| Crystal | Space group | Case | Method | Result | experiment |
|---|---|---|---|---|---|
| rhombohedral MgRh5 | R32, #155 | under biaxial strain of -2.4% in the (0001) plane | GGA-PBEsol | lowest Γ-point phonon frequency excluding acoustic modes (imaginary reported as negative) 127.6 cm^-1 | - |
| K2AuBr2Cl2 | Cmmm | -0.5% biaxial strain in the (001) plane | PET-OMAD-S (machine-learned potential) | lowest Γ-point phonon frequency excluding acoustic modes (imaginary reported as negative) 48.20 cm^-1 | - |
| trigonal zinc sulfide | P3m1, #156 | under biaxial strain of +1.6% in the (0001) plane | r²SCAN | lowest Γ-point phonon frequency excluding acoustic modes (imaginary reported as negative) 34.24 cm^-1; ⟨ε∞⟩ 5.407; isotropically averaged refractive index n(λ → ∞) 2.325; double refraction (ne − no) -0.013 | unstrained ZnS (cubic, F-43m): refractive index 2.35 (at 633 nm, bulk, mean index); unstrained ZnS (phase not stated): electronic permittivity 5.2; unstrained ZnS (wurtzite, P63mc): size of the birefringence 0.004 (single crystal, at 1400 nm) |
| rhombohedral RbLi2As | R-3m, #166 | - | WC | lowest Γ-point phonon frequency excluding acoustic modes (imaginary reported as negative) 42.70 cm^-1 | - |
| tetragonal NaLaZrO4 | P4/nmm, #129 | - | r²SCAN | lowest Γ-point phonon frequency excluding acoustic modes (imaginary reported as negative) -78.15 cm^-1 | - |
| tetragonal HfTi4MoN6 | P4/mmm, #123 | - | GGA-PBEsol | lowest Γ-point phonon frequency excluding acoustic modes (imaginary reported as negative) 66.58 cm^-1 | - |
| orthorhombic NbAl5 | Amm2, #38 | - | PET-OMAD-S (machine-learned potential) | lowest Γ-point phonon frequency excluding acoustic modes (imaginary reported as negative) 127.6 cm^-1 | - |
| orthorhombic CaCdCu4O6 | Pmm2, #25 | under biaxial strain of -1.5% in the (100) plane | PET-OMAD-S (machine-learned potential) | lowest Γ-point phonon frequency excluding acoustic modes (imaginary reported as negative) 72.73 cm^-1 | - |